First-principles data

crystal; space group; theory; result
Na3MnSiO4(CO3); P21/m; hybrid DFT (HSE06); largest sphere-integrated Mn moment magnitude 3.29 Bohr magnetons
AsPoBr; P3m1; r²SCAN+rVV10; "4s orbital population per As atom (occupied states) 1.9; occupied As 4s band centre relative to the VBM -10.47 eV; 4p orbital population per As atom (occupied states) 2.9; 6p orbital population per Po atom (occupied states) 3.7; occupied Po 6p band centre relative to the VBM -3.15 eV; 4p orbital population per Br atom (occupied states) 5.4"
Fe2Pt9In; P4/mmm; DFT (r2SCAN); magnitude of the Fe spin magnetic moment with spin-orbit coupling 3.60 Bohr magnetons
Mg2IrH5; I4mm; r²SCAN shifted to the HSE06 gap; "computed energy difference ΔE (absorption onset minus band gap) 1.89 eV; direct absorption edge (α = 10 μm⁻¹) 3.22 eV; α at 589 nm (direct transitions only) 0.00 per μm; ideal solar cell efficiency for a 0.5 μm thick absorber with direct absorption only 1.0 %"